Simulation summary

LaZnAl3 (I4mm), (112) surface by r2SCAN -> surface energy per unit area 0.98 J m⁻²
monoclinic CaBiTaO₅(011) surface (P2₁/c) by r2SCAN -> surface energy per unit area 0.77 J m⁻²
monoclinic BaBi₂O₄(401) surface (C2/m) by r2SCAN+rVV10 -> surface energy per unit area 0.32 J m⁻²
monoclinic BaBiO₃(31-1) surface (C2/m) by r2SCAN+rVV10 -> surface energy per unit area 0.81 J m⁻²
CrB-type HfAl(021) surface (Cmcm) by r2SCAN -> surface energy per unit area 1.98 J m⁻²
hexagonal RbAuTe(11-20) surface (P6₃/mmc) by r2SCAN+rVV10 -> surface energy per unit area 0.35 J m⁻²
monoclinic K₂Dy(CO₃)(PO₄) (P2₁/m), (011) surface by r2SCAN -> surface energy per unit area 0.47 J m⁻²
Ta7Ni6 (R-3m), (10-11) surface, no spin by r2SCAN -> surface energy per unit area 2.84 J m⁻²
hexagonal MnAl₂Si(21-30) surface (P6₃/mmc) by r2SCAN -> surface energy per unit area 1.48 J m⁻²
tetragonal VPd₆Al(113) surface (P4/mmm) by r2SCAN -> surface energy per unit area 1.72 J m⁻²
tetragonal Fe₁₃Ir₃(211) surface (P4/mmm) by r2SCAN -> surface energy per unit area 2.69 J m⁻²
orthorhombic CdTiO₃(112) surface (Pnma) by r2SCAN -> surface energy per unit area 1.12 J m⁻²
thiospinel CuZr₂S₄(310) surface by r2SCAN+rVV10 -> surface energy per unit area 0.96 J m⁻²
monoclinic Cu₂Al₂Te₃S(11-1) surface (C2) by r2SCAN+rVV10 -> surface energy per unit area 0.54 J m⁻²
rhombohedral Bi₁₀Te₃(10-14) surface (R-3m) by r2SCAN -> surface energy per unit area 0.35 J m⁻²
tetragonal MgCd₄S₅(210) surface (I-4) by r2SCAN+rVV10 -> surface energy per unit area 0.62 J m⁻²